We ran rev-vdW-DF2 on O-for-S substitution in suspended single-layer SnS with puckered (phosphorene-like) structure (remark: the same atoms are lower as another defect; such values missed their lab check) and found that its (0/2−) thermodynamic transition level above the valence band edge is 1.81 eV, its (0/2−) thermodynamic transition level below the conduction band edge is -0.30 eV and its ε(0/-2) − E_vac is -2.98 eV. When the (O_C + O_C) complex in C in Fd-3m (most favourable atomic arrangement for each defect charge) is calculated with DD-r²SCAN, the (2+/1+) thermodynamic transition level above the valence band edge is 1.58 eV, the shift per unit pressure of the (+2/+1) defect level measured from the valence band edge, E_T − E_V is 10 meV/GPa and the rate of change with pressure of E_C − E_T for the (+2/+1) level is -4 meV/GPa. We ran r²SCAN+rVV10 on Ge on Sn's site in free-standing monolayer SnSe (puckered) (remark: the carrier is lower when delocalised; an unsure charge correction; such values missed their lab check) and found that its (2+/0) thermodynamic transition level above the valence band edge is -0.43 eV, its (2+/0) thermodynamic transition level below the conduction band edge is 1.82 eV and its ε(+2/0) − E_vac is -5.08 eV. When Ag_Sn in free-standing monolayer 1T-SnS2 is calculated with dielectric-dependent range-separated hybrid r²SCAN (remark: such values missed their lab check), the (0/1−) thermodynamic transition level above the valence band edge is 1.95 eV, the (0/1−) thermodynamic transition level below the conduction band edge is 1.64 eV, the ε(0/-1) − E_vac is -6.08 eV, the (1−/2−) thermodynamic transition level above the valence band edge is 3.14 eV, the (1−/2−) thermodynamic transition level below the conduction band edge is 0.45 eV and the ε(-1/-2) − E_vac is -4.89 eV. When F_S substitutional impurity in unsupported Janus monolayer WSSe with 2H structure is calculated with rev-vdW-DF2 (remark: such values missed their lab check), the (1+/0) thermodynamic transition level above the valence band edge is 0.90 eV, the (1+/0) thermodynamic transition level below the conduction band edge is 0.85 eV, the ε(+1/0) − E_vac is -4.74 eV, the (0/1−) thermodynamic transition level above the valence band edge is 1.67 eV, the (0/1−) thermodynamic transition level below the conduction band edge is 0.07 eV and the ε(0/-1) − E_vac is -3.97 eV. We ran DFT-r2SCAN on the (Vac_O + Vac_O) complex in rhombohedral LaAlO3 (most favourable atomic arrangement for each defect charge) (remark: a doubtful electronic state; its two charges lie on unlike sites or axes; not checked against measurements) and found that its (2+/1+) thermodynamic transition level above the valence band edge is 2.94 eV. We ran r²SCAN+rVV10 with HSE06 band edges on Ba on W's site in 2H-WS2 in P63/mmc (remark: not converged with the cell's size) and found that its (0/1−) thermodynamic transition level above the valence band edge is 0.46 eV, its (0/1−) thermodynamic transition level below the conduction band edge is 1.12 eV, its (1−/2−) thermodynamic transition level above the valence band edge is 1.20 eV and its (1−/2−) thermodynamic transition level below the conduction band edge is 0.38 eV. We ran DFT-HSE06 on Mo-site Cr in free-standing 2H-MoSe2 single layer (remark: such values missed their lab check) and found that its (1+/0) thermodynamic transition level above the valence band edge is -0.14 eV, its (1+/0) thermodynamic transition level below the conduction band edge is 2.12 eV, its ε(+1/0) − E_vac is -5.86 eV, its (0/1−) thermodynamic transition level above the valence band edge is 1.50 eV, its (0/1−) thermodynamic transition level below the conduction band edge is 0.47 eV and its ε(0/-1) − E_vac is -4.22 eV. When Cl on O's site next to interstitial H in monoclinic ZrO2 in P21/c (in its lowest form at each charge) is calculated with DD-r²SCAN (remark: not checked against measurements), the (2+/0) thermodynamic transition level above the valence band edge is 4.21 eV, the shift per unit pressure of the (+2/0) defect level measured from the valence band edge, E_T − E_V is 11 meV/GPa and the rate of change with pressure of E_C − E_T for the (+2/0) level is -9 meV/GPa. We ran DFT-HSE06 on P_Al in ordered Sc0.125Al0.875N in Cm (alloy with ordered site occupancy, 2a crystallographic site with 4 adjacent nitrogen atoms, 1.91 Å away on average) (remark: a charge may not be stable; the host's gap may be too narrow) and found that its (0/1−) thermodynamic transition level above the valence band edge is 4.41 eV, its (0/1−) thermodynamic transition level below the conduction band edge is 0.96 eV, its (1−/2−) thermodynamic transition level above the valence band edge is 4.42 eV, its (1−/2−) thermodynamic transition level below the conduction band edge is 0.96 eV, its (2−/4−) thermodynamic transition level above the valence band edge is 5.14 eV and its (2−/4−) thermodynamic transition level below the conduction band edge is 0.24 eV. When O_i in a-In-Zn-O (In:Zn = 1:2) (at a site where it rests at charge 0 as a peroxide ion, with O bonded to In at 2.18 Å, In at 2.23 Å, In at 2.32 Å, and O bonded to Zn at 2.02 Å, Zn at 2.05 Å, Zn at 2.27 Å) is calculated with DFT-HSE06 (remark: a learned potential made the glass; not checked against measurements, and a related check on crystals missed; one site in one model; includes a lasting rearrangement of the glass), the (0/2−) thermodynamic transition level above the valence band edge is 1.39 eV. We ran r²SCAN with HSE06 band edges on N_i in ordered Ge0.25Si0.75 in P-4m2 (alloy with ordered site occupancies) (remark: a lower state may be missing; this method missed its lab check) and found that its (1+/0) thermodynamic transition level above the valence band edge is 0.12 eV, its (1+/0) thermodynamic transition level below the conduction band edge is 0.80 eV, its (0/1−) thermodynamic transition level above the valence band edge is 0.73 eV and its (0/1−) thermodynamic transition level below the conduction band edge is 0.19 eV. We ran HSE06 + a hydrogenic model with r²SCAN's band mass on Si_i in rhombohedral Sb2Te3 in R-3m (remark: an unsure finite-size correction; a lower state may be missing; spin-orbit coupling matters here, and is left out; this method missed its lab check) and found that its (2+/1+) thermodynamic transition level above the valence band edge is 0.43 eV, its (2+/1+) thermodynamic transition level below the conduction band edge is 0.00 eV, its (1+/0) thermodynamic transition level above the valence band edge is 0.43 eV and its (1+/0) thermodynamic transition level below the conduction band edge is 0.00 eV. We ran DD-RSH-CAM on P_i in anatase TiO2 (remark: a lower state may be missing; an unsure finite-size correction; this method missed its lab check) and found that its (5+/4+) thermodynamic transition level above the valence band edge is 3.97 eV and its (5+/4+) thermodynamic transition level below the conduction band edge is 0.69 eV. When Co_i in ferroelectric orthorhombic HfO2 is calculated with G0W0@r²SCAN + r²SCAN relaxation energies (remark: a lower state may be missing; less sure for a partly filled d or f shell; the host's gap may be too narrow; not converged with the cell's size; not checked against measurements), the (3+/2+) thermodynamic transition level above the valence band edge is 2.05 eV and the (0/1−) thermodynamic transition level above the valence band edge is 5.09 eV. We ran r²SCAN with HSE06 band edges on Re_Al in w-AlN (remark: spin-orbit coupling matters here, and is left out; less sure for a partly filled d or f shell; an unsure finite-size correction; the host's gap may be too narrow) and found that its (3+/2+) thermodynamic transition level above the valence band edge is 0.69 eV and its (3+/2+) thermodynamic transition level below the conduction band edge is 4.91 eV. When interstitial Zn in a-SiCN:H with 21 at.% H (ground-state site in each structural model, averaged over models) is calculated with PBEsol on r²SCAN geometries (remark: not checked against measurements; the glass is a bond-switching model; the guest binds to a flaw of the glass in some cells), the (2+/0) thermodynamic transition level above the valence band edge is 0.50 eV. When Y_Ta in anosovite-type Ta3N5 (Wyckoff 4c, CN = 6 (N), d_avg = 2.08 Å) is calculated with r²SCAN with HSE06 band edges (remark: less sure for a partly filled d or f shell), the (2+/1+) thermodynamic transition level above the valence band edge is 0.84 eV and the (2+/1+) thermodynamic transition level below the conduction band edge is 1.44 eV. When Re_Zn in zinc-blende ZnTe is calculated with DD-RSH-CAM (remark: spin-orbit coupling matters here, and is left out; less sure for a partly filled d or f shell; a charge may not be stable), the (2+/1+) thermodynamic transition level above the valence band edge is 0.15 eV, the (2+/1+) thermodynamic transition level below the conduction band edge is 2.66 eV, the (0/1−) thermodynamic transition level above the valence band edge is 2.33 eV, the (0/1−) thermodynamic transition level below the conduction band edge is 0.48 eV, the (1−/2−) thermodynamic transition level above the valence band edge is 2.40 eV and the (1−/2−) thermodynamic transition level below the conduction band edge is 0.41 eV. We ran r²SCAN+rVV10 with HSE06 band edges on Sb_Se in orthorhombic GeSe (remark: a charge may not be stable; this method missed its lab check) and found that its (1+/0) thermodynamic transition level above the valence band edge is 0.05 eV, its (1+/0) thermodynamic transition level below the conduction band edge is 1.31 eV, its (0/1−) thermodynamic transition level above the valence band edge is 0.16 eV and its (0/1−) thermodynamic transition level below the conduction band edge is 1.20 eV. We ran DFT-r2SCAN on Se_O in α-quartz SiO2 (spin state with total moment 2 μB for defect charge +2 and 1 μB for defect charge +1, metastable form of the defect at charge +2) (remark: this method missed its lab check) and found that its (2+/1+) thermodynamic transition level above the valence band edge is 0.16 eV and its (2+/1+) thermodynamic transition level below the conduction band edge is 6.45 eV. We ran r²SCAN+rVV10 on free-standing monolayer phosphorene with an Mo adatom (remark: the same atoms are lower as another defect; such values missed their lab check) and found that its (1+/0) thermodynamic transition level above the valence band edge is -0.34 eV, its (1+/0) thermodynamic transition level below the conduction band edge is 1.37 eV, its ε(+1/0) − E_vac is -5.54 eV, its (0/1−) thermodynamic transition level above the valence band edge is 1.17 eV, its (0/1−) thermodynamic transition level below the conduction band edge is -0.14 eV and its ε(0/-1) − E_vac is -4.02 eV. When an adatom of H on free-standing monolayer 1T-ZrSe2 is calculated with r²SCAN+rVV10 (remark: depends on the cell's size; the same atoms are lower as another defect; such values missed their lab check), the (0/1−) thermodynamic transition level above the valence band edge is 0.97 eV, the (0/1−) thermodynamic transition level below the conduction band edge is -0.13 eV and the ε(0/-1) − E_vac is -5.02 eV. We ran DFT-HSE06 on C_i in 4H-SiC in P63mc (N↑ − N↓ equivalent to 1 μB at q = +1 and 2 μB at q = 0) (remark: the spin is unsure) and found that its (1+/0) thermodynamic transition level above the valence band edge is 1.56 eV and its (1+/0) thermodynamic transition level below the conduction band edge is 1.58 eV. When Ag_Pt in free-standing monolayer 1T-PtS2 is calculated with DFT-HSE06 (remark: such values missed their lab check), the (1+/0) thermodynamic transition level above the valence band edge is 0.34 eV, the (1+/0) thermodynamic transition level below the conduction band edge is 2.35 eV, the ε(+1/0) − E_vac is -6.68 eV, the (0/1−) thermodynamic transition level above the valence band edge is 1.58 eV, the (0/1−) thermodynamic transition level below the conduction band edge is 1.11 eV and the ε(0/-1) − E_vac is -5.44 eV. When the C_N substitutional defect in freestanding single-layer β-ZrNCl is calculated with DFT-HSE06 (remark: such values missed their lab check), the (2+/1+) thermodynamic transition level above the valence band edge is 0.73 eV, the (2+/1+) thermodynamic transition level below the conduction band edge is 2.16 eV, the ε(+2/+1) − E_vac is -6.70 eV, the (1+/1−) thermodynamic transition level above the valence band edge is 1.47 eV, the (1+/1−) thermodynamic transition level below the conduction band edge is 1.42 eV and the ε(+1/-1) − E_vac is -5.96 eV. We ran rev-vdW-DF2 on W-site Pd in free-standing 2H-WSe2 single layer (remark: such values missed their lab check) and found that its (1−/2−) thermodynamic transition level above the valence band edge is 1.99 eV, its (1−/2−) thermodynamic transition level below the conduction band edge is -0.39 eV and its ε(-1/-2) − E_vac is -3.32 eV. We ran DFT-HSE06 on Ti_Al in zinc-blende AlSb (remark: spin-orbit coupling matters here, and is left out; less sure for a partly filled d or f shell; a charge may not be stable; this method missed its lab check) and found that its (1+/0) thermodynamic transition level above the valence band edge is 0.07 eV and its (1+/0) thermodynamic transition level below the conduction band edge is 1.68 eV. When interstitial Al in Bi3SbTe6 in R-3m (an ordered alloy) is calculated with r²SCAN+rVV10 with HSE06 band edges (remark: a lower state may be missing; spin-orbit coupling matters here, and is left out; this method missed its lab check), the (3+/1+) thermodynamic transition level above the valence band edge is 0.38 eV and the (3+/1+) thermodynamic transition level below the conduction band edge is 0.32 eV. We ran dielectric-dependent range-separated hybrid r²SCAN on a single H atom adsorbed on a suspended h-BN monolayer (remark: such values missed their lab check) and found that its (1+/0) thermodynamic transition level above the valence band edge is 3.76 eV, its ε(+1/0) − E_vac is -4.08 eV, its (0/1−) thermodynamic transition level above the valence band edge is 4.18 eV and its ε(0/-1) − E_vac is -3.67 eV. When Ti_i in B-Ta2O5 in C2/c is calculated with r²SCAN with HSE06 band edges (remark: a lower state may be missing; less sure for a partly filled d or f shell; a charge may not be stable; the host's gap is unsure), the (3+/2+) thermodynamic transition level above the valence band edge is 3.76 eV, the (3+/2+) thermodynamic transition level below the conduction band edge is 0.98 eV, the (2+/1+) thermodynamic transition level above the valence band edge is 3.98 eV, the (2+/1+) thermodynamic transition level below the conduction band edge is 0.76 eV, the (1+/0) thermodynamic transition level above the valence band edge is 4.19 eV and the (1+/0) thermodynamic transition level below the conduction band edge is 0.55 eV. When an interstitial In atom in borosilicate glass with a B:Si ratio of 4:15 (ground-state site in each structural model, averaged over models) is calculated with HSE06 on r²SCAN geometries (remark: not checked against measurements; the glass is a bond-switching model), the (3+/1+) thermodynamic transition level above the valence band edge is 0.49 eV and the (1+/0) thermodynamic transition level above the valence band edge is 5.64 eV.